DFT results

Compound & System & Method & Remark & Charge state of lowest formation energy for E$_{F}$ from E$_{v}$ to E$_{c}$ of 4H-SiC [e] \\
\hline
O dangling bond (backed by one Si) with added OH near the interface of SiO2 on the polar faces of 4H-SiC & d = 3.3 Å into a-SiO$_{2}$ from interface 1, 4H-SiC(0001) Si face / a-SiO$_{2}$ & HISS & one site in one model; shallow levels aren't counted; a lower structure may be missing & 0.00 \\